Simulation summary

With ωB97X-D3(BJ), we obtain for gaseous MoHF5⁺ (doublet, rearranged, cation of: pentafluorohydridomolybdenum) a minimum F atomic spin population (Hirshfeld) of 0.01 and a most positive spin population of an individual fluorine atom from Hirshfeld analysis of 0.09.
Calculations on gaseous GaHF2⁺ (doublet, rearranged, cation of: difluorohydridogallium) with ωB97X-D3(BJ) yield a minimum F atomic spin population (Hirshfeld) of 0.04 and a most positive spin population of an individual fluorine atom from Hirshfeld analysis of 0.13.